Simulation summary

Crystal, System, Functional, Remark, Shortest bond from adsorbate N to surface In [Å], Shortest bond from adsorbate Zr to surface O [Å], Largest change in Zr-N bond length on adsorption [Å], Largest change in Zr-C bond length on adsorption [Å], Largest change in C-N bond length on adsorption [Å]
"ZrCp(NMe2)3 adsorbed on hydroxylated bixbyite In2O3(111), with 3.4 bridging OH per nm²", "molecular adsorbate, areal density 0.56 nm⁻²", r²SCAN+rVV10, a bond of the surface opens, 2.51, 2.13, 0.242, -0.055, 0.039